Calculated properties

crystal, space group, case, method, result
BaB2GeO6, R-3, +1.5% uniaxial strain along [0001], r²SCAN+D3(BJ), static ε_r 10
AlB2-type HfB2, P6/mmm, "(10-10) plane strained biaxially by +2.25%, remaining dimensions unchanged", r²SCAN+D3(BJ)+SOC, density of states within about 0.2 eV of the Fermi energy 0.094 states/eV per atom; strain energy 19.74 meV/atom; half-trace of the in-plane stress tensor (compression negative) 13.69 GPa